Computed values

## niobia (Nb$_2$O$_5$) in No. 65
DFT (LDA) results
remark: doubtful: it includes the strain energy of another functional's geometry
formation energy from the elements: -3.0 eV atom⁻¹
measured: Nb2O5 (high-temperature form, P2/m): formation enthalpy = -454 kcal/mol (298 K)

## Zr$_2$Si$_4$C$_5$Ge in No. 156
rev-vdW-DF2 results
formation energy from the elements: -0.1 eV atom⁻¹

## Ga$_3$As$_2$Sb in No. 119
DFT-PBE results
formation energy from the elements: -0.3 eV atom⁻¹

## Hf3Zr4Sn in Pmm2
MACE-MPA-0 (machine-learned potential) results
formation energy from the elements: -0.1 eV atom⁻¹

## SnGe2O6 in C222
DFT (r2SCAN) results
remark: doubtful: it includes the strain energy of another functional's geometry
formation energy from the elements: -1.6 eV atom⁻¹

## Be$_2$YNbSi$_2$ in No. 164
DFT-PBEsol results
formation energy from the elements: -0.6 eV atom⁻¹

## Li$_2$VNbO$_6$ in No. 148
DFT (r2SCAN) results
remark: doubtful: it includes the strain energy of another functional's geometry
formation energy from the elements: -2.5 eV atom⁻¹

## WMoN2Br2 in P-6m2
LAK results
remark: doubtful: it includes the strain energy of another functional's geometry
formation energy from the elements: 0.4 eV atom⁻¹